First-principles data

Crystal & Symmetry & Functional & Remark & E$_f$ [eV per atom] \\
\hline
monoclinic B$_4$N$_2$PAs & Cm & TM & doubtful: it includes the strain energy of another functional's geometry & -0.12 \\
rhombohedral Ti$_5$Pt$_4$NiGe$_5$ (titanium platinum nickel germanide) & R3m & PET-OMat-S (machine-learned potential) & - & -0.82 \\
orthorhombic RbTl$_3$I$_4$ (rubidium thallium iodide) & Cmmm & HSE06 & - & -1.03 \\
cubic intermetallic NbRuCu$_4$ & F$\bar{4}$3m & HSE06 & - & 0.04 \\
TaMoSi3C5 & R3m & HSE06 & doubtful: it includes the strain energy of another functional's geometry & 0.12 \\
cubic PbSe$_2$ (lead selenide) & Fm$\bar{3}$m & PBEsol & - & 0.12 \\
hexagonal Sb$_3$Se$_4$ & P6$_3$/m & PET-OMat-S (machine-learned potential) & - & -0.10 \\
FrKLiAuTe2 & P3m1 & PET-MAD-S 1.6 (machine-learned potential) & - & -0.97 \\
rhombohedral AlGa$_3$P$_2$As$_2$ & R3m & PBEsol & - & -0.38 \\
monoclinic Lu$_2$ScAlO$_6$ (lutetium scandium aluminum oxide) & C2/m & HSE06 & doubtful: it includes the strain energy of another functional's geometry & -3.48 \\
orthorhombic BeCu$_2$SnSe$_4$ (beryllium copper tin selenide) & Aem2 & PBEsol & doubtful: it relaxed to a cell whose proportions differ from the given one's by over 8% & -0.33 \\
MoSTe & P-6m2 & PET-OMat-S (machine-learned potential) & doubtful: it includes the strain energy of another functional's geometry & -0.51 \\
Mg3TaO4 & Cmmm & r²SCAN & - & -2.39 \\
tetragonal ScNbO$_4$ (scandium niobium oxide) & I4$_1$/a & SCAN+rVV10 & - & -3.46 \\
cubic intermetallic PuGa$_3$ & Pm$\bar{3}$m & r²SCAN & - & -0.47 \\
orthorhombic C$_2$H$_{10}$N$_2$Te$_5$ & P2$_1$2$_1$2 & rVV10 & - & 0.07 \\